Q: What does DFT (r2SCAN) give for Rh (fcc) sigma-7 (321)[-111] symmetric tilt grain boundary with Al solute (substituting on the most compressed Rh site, one solute atom per 0.81 nm²) (remark: this method missed its lab check)?
A: The segregation energy from a substitutional site in bulk Rh (negative if bound) is 0.03 eV.